First-principles data

According to PET-MAD-S 1.6 (machine-learned potential), half-Heusler TiNiSi (-1.2% biaxial strain in the (110) plane) has an energy relative to the unstrained cell of 4.531 meV/atom and a mean in-plane stress, positive in tension of -4.420 GPa.
At the PET-OMAD-S+D3(BJ) (machine-learned potential) level, AlBN2 (P-3m1) (at 6 GPa) shows a volume of 10.5 Å³ per atom.
At the HSE06 hybrid DFT level, a free-standing 2D crystal of H2FeO2 (-0.5% biaxial strain in its plane) shows an ionization energy of 2.47 eV.
At the DFT (PBEsol) level, Cd2Mn3O8 (C2/m) shows a mean distance from the Cd site to its 5 nearest neighbours of 2.275 Å.